Q: What does r2SCAN meta-GGA give for WPtCu (space group P4/nmm, #129) (+1% biaxial strain in the (110) plane)?
A: The strain along the (110) plane normal is -1.202 %.